Computed values

trigonal NaAg3C2O6 (P-3m1)
functional: DFT (r2SCAN)
remark: doubtful: the cell and its end members may not have kept one structure
enthalpy of mixing ΔH_mix from the P63/mmc end members Na2CO3 and Ag2CO3: -17.99 meV atom⁻¹

hexagonal NaAgCO3 (P63/mmc)
functional: DFT (r2SCAN)
remark: doubtful: the cell and its end members may not have kept one structure
enthalpy of mixing ΔH_mix from the P63/mmc end members Na2CO3 and Ag2CO3: -30.36 meV atom⁻¹